DFT results

Crystal  Space group  Case  Functional  Result
corundum-type Mg4Nb2O9  -  -  HSE06  computed least direct gap 5.38 eV; density 4.41 g/cm³; energy above competing phases -21 meV/atom
Ge3As2P  C2/m  -  r2SCAN+rVV10, at 300 K with vibrations  volume at 300 K with vibrations by r2SCAN 23.00 Å³ per atom
CaBiTaO5  Pbca  -  r²SCAN  bulk modulus 74 GPa
Na4ZnP2  R-3m, #166  -  AMSET without the carriers' screening of phonons (r2SCAN's bands fitted to HSE06's, with spin-orbit coupling)  share of polar phonons in the pure crystal's scattering of holes at 900 K 94 %; ratio of the best axis's peak power factor with holes at 900 K by AMSET to the worst axis's at that doping 2.4; peak power factor with holes at 900 K by AMSET along the best axis 10.3 μW/(cm K²); conductivity with 10¹⁹ holes per cm³ at 900 K by AMSET 2 S/cm; mobility with 10¹⁹ holes per cm³ at 900 K by AMSET 2 cm²/(V s)
Cd2Sn2Bi3P  C2, #5  -  Boltzmann equation in r2SCAN+rVV10  share of the lattice thermal conductivity that is tunnelling between modes at 300 K by the Boltzmann equation in r2SCAN 6.58 %; mean width of the phonons, as a share of their frequency, in r2SCAN with dispersion forces at 300 K 3.2 %
Na5InO4  Pmmn, #59  -  HSE06  static permittivity 7
defect chalcopyrite CdGa2Te4  I-4, #82  bands: r2scan, direction: fastest, kelvin: 300, field: 20, length: 50  Monte Carlo on r2SCAN's valleys  electron mobility along the field by Monte Carlo 180 cm²/(V s)
Zr3CuC  Cmcm  -  r²SCAN  net moment 0.0 μB per atom